Calculated properties

The band of the Si-O stretch of O bonded to Hf and Si (mixed with the symmetric Hf-O stretch of O bonded to Hf and Si; motion of the slab's own bonds; the highest in wavenumber of 3 such; one mode per cell) at the reacting site after the step O-H* + (O)2HfCl2* → (O)3HfCl* + HCl (earlier: HfCl4 binds at O-H and loses Cl as HCl, then the grafted group loses Cl as HCl to another O-H) on a-SiO2 terminated by OH at an areal density of 4.1 nm⁻² (1.5 nm² surface cell) was studied in DFT (PBEsol) (remark: not checked against measurements; one small patch, and a learned potential made the glass; the product may have lower forms), where its absolute IR intensity A per cell (E-field perpendicular to the surface) equals 360 km/mol.
The band of the Ge-N stretch of NH2 bonded to Ge (mixed with the wag of NH2 bonded to Ge; the lower in wavenumber of 2 such; one mode per cell) at the reacting site after the step NH3(g) → NH2* + H* (at the two atoms of one dimer (bare Ge and bare Ge)) on otherwise H-terminated Si(001)-2×1 (2.4 nm² surface cell) was studied in DFT (PBEsol) (remark: not checked against measurements; the product may have lower forms; rough, from few k-points), where its in-plane IR intensity per cell (x + y) equals 54 km/mol.